DFT-PBEsol predicts that CsAlS2 (space group Ama2) has an effective mass of electrons of 0.38 m0.